DFT results

harmonic transition-state theory on r2SCAN+rVV10//rev-vdW-DF2 predicts that bond scission in adsorbed C2H2 to give 2 CH* on Ir(211) (remark: the same calculation in rev-vdW-DF2 missed its lab check on barriers) has a log10 k_fwd (s⁻¹) at 200 °C of 1.6, a log10 k_fwd (s⁻¹) at 300 °C of 3.7, a log10 k_fwd (s⁻¹) at 400 °C of 5.1, a base-10 logarithm of the per-site reverse rate constant in s⁻¹ at 300 °C and unit coverages of 1.3 and a reactive sticking coefficient at 300 °C (log10) of 0.0.
harmonic transition-state theory on rev-vdW-DF2 predicts that the reaction RhCp(CO)2* → RhCp(CO)* + CO* on Rh(111) precovered with 3.8 NH per nm² (slab cell with a surface area of 1.57 nm²) (remark: this method missed its lab check on clean surfaces' barriers; may be too fast, as any rise to the separated fragments isn't counted) has a log10 k_fwd (s⁻¹) at 200 °C of 9.8, a log10 k_fwd (s⁻¹) at 300 °C of 10.3, a log10 k_fwd (s⁻¹) at 400 °C of 10.7 and a log10 of the unblocked reaction probability per gas-surface encounter at 300 °C (no blocking by the layer) of 0.0.
harmonic transition-state theory on RPBE//rev-vdW-DF2 gives the reaction Mo(CH3NCH2)(N(CH3)2)3* → Mo(N(CH3)2)3* + CH3NCH2* on Si-terminated tetragonal MoSi2(112) (remark: the saddle has no imaginary mode on a rigid slab; the surface itself rearranges) a log10 k_fwd (s⁻¹) at 200 °C of 4.1, a log10 k_fwd (s⁻¹) at 300 °C of 5.5, a log10 k_fwd (s⁻¹) at 400 °C of 6.5 and a base-10 logarithm of the per-site reverse rate constant in s⁻¹ at 300 °C and unit coverages of -11.9.
harmonic transition-state theory on optB88-vdW//rev-vdW-DF2 predicts that the reaction N2* → 2 N* on N/Ti-terminated TiN(100) (remark: the same calculation in rev-vdW-DF2 missed its lab check on barriers; a much lower path may exist) has a log10 k_fwd (s⁻¹) at 200 °C of -26.4, a log10 k_fwd (s⁻¹) at 300 °C of -19.9, a log10 k_fwd (s⁻¹) at 400 °C of -15.2, a base-10 logarithm of the per-site reverse rate constant in s⁻¹ at 300 °C and unit coverages of 4.5 and a reactive sticking coefficient at 300 °C (log10) of -30.6.
harmonic transition-state theory on RPBE//rev-vdW-DF2 predicts that AlCl2* → AlCl* + Cl* on Ru(0001) has a log10 k_fwd (s⁻¹) at 200 °C of 11.5, a log10 k_fwd (s⁻¹) at 300 °C of 11.7, a log10 k_fwd (s⁻¹) at 400 °C of 11.8 and a base-10 logarithm of the per-site reverse rate constant in s⁻¹ at 300 °C and unit coverages of 9.0.
harmonic transition-state theory on optB88-vdW//rev-vdW-DF2 predicts that the reaction Mo(acac)3* + O* → Mo(acac)2* + CH3C(O)2CHC(CH3)O* on Mo(110) (acac: acetylacetonate) (remark: the same calculation in rev-vdW-DF2 missed its lab check on barriers; a much lower path may exist; only an estimate, as no saddle converged) has a log10 k_fwd (s⁻¹ per site, unit coverages) at 200 °C of -7.2, a log10 k_fwd (s⁻¹ per site, unit coverages) at 300 °C of -3.6, a log10 k_fwd (s⁻¹ per site, unit coverages) at 400 °C of -1.1 and a base-10 logarithm of the per-site reverse rate constant in s⁻¹ at 300 °C and unit coverages of 0.4.
harmonic transition-state theory on RPBE//rev-vdW-DF2 gives the SiH2CH3* → SiHCH3* + H* step on the Si-terminated IrSi(011) slab (axes b < a < c) (remark: no saddle was found on the path) a log10 k_fwd (s⁻¹) at 200 °C of 10.5, a log10 k_fwd (s⁻¹) at 300 °C of 11.1, a log10 k_fwd (s⁻¹) at 400 °C of 11.5 and a base-10 logarithm of the per-site reverse rate constant in s⁻¹ at 300 °C and unit coverages of 9.0.
harmonic transition-state theory on rev-vdW-DF2 predicts that the reaction Ni(Me-amd)* + H* → Ni* + HMe-amd* on Si-terminated NiSi2(111) (HMe-amd: N,N'-dimethylacetamidine, Me-amd: N,N'-dimethylacetamidinate) (remark: this method missed its lab check on barriers) has a log10 k_fwd (s⁻¹ per site, unit coverages) at 200 °C of -3.5, a log10 k_fwd (s⁻¹ per site, unit coverages) at 300 °C of -0.6, a log10 k_fwd (s⁻¹ per site, unit coverages) at 400 °C of 1.4 and a base-10 logarithm of the per-site reverse rate constant in s⁻¹ at 300 °C and unit coverages of 6.4.
harmonic transition-state theory on r2SCAN+rVV10//rev-vdW-DF2 gives the surface reaction NH2* + O* ⟶ NH* + OH* on the Co/Si-terminated CoSi2(110) slab (remark: the same calculation in rev-vdW-DF2 missed its lab check on barriers) a log10 k_fwd (s⁻¹ per site, unit coverages) at 200 °C of 6.1, a log10 k_fwd (s⁻¹ per site, unit coverages) at 300 °C of 7.2, a log10 k_fwd (s⁻¹ per site, unit coverages) at 400 °C of 8.0 and a base-10 logarithm of the per-site reverse rate constant in s⁻¹ at 300 °C and unit coverages of 12.4.
harmonic transition-state theory on rev-vdW-DF2 predicts that the step in which adsorbed CH3N(CH3)CH2C(CH3)(O)O and adsorbed O react to give adsorbed CH3N(CH2)CH2C(CH3)(O)O and adsorbed OH on Cu(111) (remark: this method missed its lab check on barriers) has a log10 k_fwd (s⁻¹ per site, unit coverages) at 200 °C of 5.1, a log10 k_fwd (s⁻¹ per site, unit coverages) at 300 °C of 6.7, a log10 k_fwd (s⁻¹ per site, unit coverages) at 400 °C of 7.8 and a base-10 logarithm of the per-site reverse rate constant in s⁻¹ at 300 °C and unit coverages of 5.9.
harmonic transition-state theory on rev-vdW-DF2 gives the reaction CO* → C* + O* on Ni/Si-terminated NiSi(010) (axes b < a < c) (remark: this method missed its lab check on barriers) a log10 k_fwd (s⁻¹) at 200 °C of 0.0, a log10 k_fwd (s⁻¹) at 300 °C of 2.0, a log10 k_fwd (s⁻¹) at 400 °C of 3.5, a base-10 logarithm of the per-site reverse rate constant in s⁻¹ at 300 °C and unit coverages of -5.2 and a reactive sticking coefficient at 300 °C (log10) of -3.2.
harmonic transition-state theory on optB88-vdW//rev-vdW-DF2 predicts that the surface reaction AlH2(Me-amd)(ads) → AlH2(ads) + Me-amd(ads) on Al/Ni-terminated NiAl(110) (Me-amd: N,N'-dimethylacetamidinate) (remark: the same calculation in rev-vdW-DF2 missed its lab check on barriers) has a log10 k_fwd (s⁻¹) at 200 °C of 3.4, a log10 k_fwd (s⁻¹) at 300 °C of 4.5, a log10 k_fwd (s⁻¹) at 400 °C of 5.3, a base-10 logarithm of the per-site reverse rate constant in s⁻¹ at 300 °C and unit coverages of 10.4 and a reactive sticking coefficient at 300 °C (log10) of 0.0.